Computed values

Within PET-MAD-S 1.6+D3(BJ) (machine-learned potential), a neutral vacancy on the Se sublattice (site 3 of 3) in trigonal Ga4Se3S in P3m1 (32 atoms per supercell, pure elements as reference) is found to have a formation energy of 3.28 eV.